Simulation summary

Task: estimate the DFT-r2SCAN result for Ni₁₂V₂P₇ [P6̄].
Answer: Ni–P nearest-neighbor distance 2.13 angstrom and V–P nearest-neighbor distance 2.66 angstrom

Q: What does DFT-r2SCAN give for Al₄RuY [Pmma]?
A: The Ru–Al nearest-neighbor distance is 2.36 angstrom and the Y–Ru nearest-neighbor distance is 2.91 angstrom.

Q: What does DFT-r2SCAN give for ZrMnAl [Amm2]?
A: The nearest-neighbour Mn–Mn distance is 2.54 angstrom, the Mn–Al nearest-neighbor distance is 2.57 angstrom, the Zr–Al nearest-neighbor distance is 3.05 angstrom and the Zr–Mn nearest-neighbor distance is 3.05 angstrom.

Task: estimate the DFT-r2SCAN result for AgGe₂SiP₄ [Fmm2].
Answer: Si–P nearest-neighbor distance 2.25 angstrom, Ge–P nearest-neighbor distance 2.38 angstrom and Ag–P nearest-neighbor distance 2.45 angstrom

Q: What does r2SCAN+rVV10 give for AuCuCsBr₆ [P1]?
A: The Cu–Br nearest-neighbor distance is 2.34 angstrom, the Au–Br nearest-neighbor distance is 2.42 angstrom and the Cs–Br nearest-neighbor distance is 3.60 angstrom.

Task: estimate the DFT-r2SCAN result for Sn₂AlAu₅ [C2/m].
Answer: Au–Al nearest-neighbor distance 2.59 angstrom and Au–Sn nearest-neighbor distance 2.95 angstrom

Q: What does DFT-r2SCAN give for InMg₇ [I4/mmm]?
A: The Mg–In nearest-neighbor distance is 3.15 angstrom and the nearest-neighbour Mg–Mg distance is 3.15 angstrom.

Q: What does DFT-r2SCAN give for K3Sr2BiO6 [C2/m]?
A: The Bi–O nearest-neighbor distance is 2.16 angstrom, the Sr–O nearest-neighbor distance is 2.53 angstrom and the K–O nearest-neighbor distance is 2.71 angstrom.

Task: estimate the DFT-r2SCAN result for GaAu₂CaGe [P4/nmm].
Answer: Au–Ge nearest-neighbor distance 2.49 angstrom, Au–Ga nearest-neighbor distance 2.60 angstrom and Ca–Ge nearest-neighbor distance 3.27 angstrom

Task: estimate the DFT-r2SCAN result for Ga₄AgBa₂Si₃ [P4̄m2].
Answer: Ga–Si nearest-neighbor distance 2.58 angstrom, Ag–Ga nearest-neighbor distance 2.66 angstrom and Ba–Ga nearest-neighbor distance 3.45 angstrom

Task: estimate the DFT-r2SCAN result for Rb4Mg3H10 [I4/mmm].
Answer: Mg–H nearest-neighbor distance 1.98 angstrom and Rb–H nearest-neighbor distance 2.90 angstrom

Q: What does DFT-r2SCAN give for MoNaTeO₆ [P3̄1c]?
A: The Te–O nearest-neighbor distance is 1.95 angstrom, the Mo–O nearest-neighbor distance is 1.96 angstrom and the Na–O nearest-neighbor distance is 2.52 angstrom.

Q: What does DFT-r2SCAN give for TiZr₂N₃ [Immm]?
A: The Ti–N nearest-neighbor distance is 2.20 angstrom and the Zr–N nearest-neighbor distance is 2.23 angstrom.

Q: What does DFT-r2SCAN give for RhMo₂Ti₃ [P4/mmm]?
A: The Ti–Mo nearest-neighbor distance is 2.70 angstrom and the Ti–Rh nearest-neighbor distance is 2.71 angstrom.

Task: estimate the DFT-r2SCAN result for ZrPd6Zn5 [Cmmm].
Answer: Pd–Zn nearest-neighbor distance 2.62 angstrom and Zr–Pd nearest-neighbor distance 2.74 angstrom

Q: What does DFT-r2SCAN give for V₂CuCaO₇ [P2/c]?
A: The V–O nearest-neighbor distance is 1.63 angstrom, the Cu–O nearest-neighbor distance is 1.91 angstrom and the Ca–O nearest-neighbor distance is 2.28 angstrom.

Task: estimate the DFT-r2SCAN result for NbFeCoIn [F-43m].
Answer: Co–In nearest-neighbor distance 2.68 angstrom, Fe–In nearest-neighbor distance 2.68 angstrom and Nb–Fe nearest-neighbor distance 2.68 angstrom

Q: What does DFT-r2SCAN give for Sc2NiPdBi2 [Pm]?
A: The Sc–Ni nearest-neighbor distance is 2.68 angstrom, the Ni–Bi nearest-neighbor distance is 2.69 angstrom, the Sc–Pd nearest-neighbor distance is 2.74 angstrom and the Pd–Bi nearest-neighbor distance is 2.77 angstrom.

Q: What does DFT-r2SCAN give for NaCr3V2Se8 [C2/m]?
A: The V–Se nearest-neighbor distance is 2.42 angstrom, the Cr–Se nearest-neighbor distance is 2.48 angstrom and the Na–Se nearest-neighbor distance is 3.24 angstrom.

Q: What does DFT-r2SCAN give for RhTi₂Ge₂ [P4/mbm]?
A: The Rh–Ge nearest-neighbor distance is 2.43 angstrom and the Ti–Ge nearest-neighbor distance is 2.62 angstrom.

Task: estimate the DFT-r2SCAN result for Pd₄AcH₆ [P1].
Answer: Pd–H nearest-neighbor distance 1.74 angstrom and Ac–H nearest-neighbor distance 2.63 angstrom

Q: What does DFT-r2SCAN give for Ti2Pt9Zn [P4/mmm]?
A: The Ti–Pt nearest-neighbor distance is 2.69 angstrom, the nearest-neighbour Pt–Pt distance is 2.75 angstrom and the Pt–Zn nearest-neighbor distance is 2.77 angstrom.

Q: What does DFT-r2SCAN give for Rh₅Mg₃P₂ [P4/mbm]?
A: The Rh–P nearest-neighbor distance is 2.27 angstrom, the Mg–P nearest-neighbor distance is 2.67 angstrom and the Mg–Rh nearest-neighbor distance is 2.71 angstrom.

Task: estimate the DFT-r2SCAN result for InPd₂La₆ [Immm].
Answer: La–Pd nearest-neighbor distance 2.86 angstrom, Pd–In nearest-neighbor distance 3.23 angstrom and La–In nearest-neighbor distance 3.31 angstrom

Q: What does DFT-r2SCAN give for SbP4O12 [C2/c]?
A: The P–O nearest-neighbor distance is 1.44 angstrom and the Sb–O nearest-neighbor distance is 2.10 angstrom.

Task: estimate the r2SCAN+U+rVV10 result for VTl₂NaBr₆ [R3̄].
Answer: V–Br nearest-neighbor distance 2.54 angstrom, Na–Br nearest-neighbor distance 2.86 angstrom and Tl–Br nearest-neighbor distance 3.30 angstrom

Q: What does r2SCAN+rVV10 give for Ag₂Sr₃I₈ [C2/m]?
A: The Ag–I nearest-neighbor distance is 2.78 angstrom and the Sr–I nearest-neighbor distance is 3.26 angstrom.

Task: estimate the DFT-r2SCAN result for AcSc(PO4)2 [P-3m1].
Answer: P–O nearest-neighbor distance 1.53 angstrom, Sc–O nearest-neighbor distance 2.07 angstrom and Ac–O nearest-neighbor distance 2.68 angstrom

Q: What does DFT-r2SCAN give for La₄C₂F₅ [Immm]?
A: The nearest-neighbour C–C distance is 1.43 angstrom, the La–C nearest-neighbor distance is 2.26 angstrom and the La–F nearest-neighbor distance is 2.53 angstrom.

Task: estimate the r2SCAN+rVV10 result for RhCrCs₂S₄ [C2/c].
Answer: Cr–S nearest-neighbor distance 2.13 angstrom, Rh–S nearest-neighbor distance 2.30 angstrom and Cs–S nearest-neighbor distance 3.42 angstrom

Q: What does r2SCAN+rVV10 give for Tl₃Br₇Cl [Cm]?
A: The Tl–Br nearest-neighbor distance is 2.69 angstrom and the Tl–Cl nearest-neighbor distance is 2.77 angstrom.

Q: What does r2SCAN+rVV10 give for C₁₀H₇F₃O₃ [P1̄]?
A: The H–O nearest-neighbor distance is 0.99 angstrom, the C–H nearest-neighbor distance is 1.08 angstrom, the C–O nearest-neighbor distance is 1.23 angstrom, the C–F nearest-neighbor distance is 1.34 angstrom and the nearest-neighbour C–C distance is 1.38 angstrom.